Simulation summary

[rev-vdW-DF2] α-cristobalite SiO2(101) with 4.9 single silanols per nm², band of the symmetric N-C stretch of CH3 bonded to N (mixed with the rock of CH3 bonded to N; Si-N stretch of N bonded to two C and Si; the higher in wavenumber of 2 such; one mode per cell) at the reacting site after the step O-SiMe3* + SiH(NMe2)3 → O-SiH(NMe2)2* + SiMe3(NMe2) (earlier: SiMe3(NMe2) binds at O-H and loses NMe2 as HNMe2), 1.6 nm² cell (remark: the product may have lower forms): average length of the bonds undergoing the stretching vibration = 1.457 Å